At the r2SCAN level, KPtO2 (potassium platinum oxide) in P2/m, no. 10 shows an atomic volume of 14.3 Å^3/atom.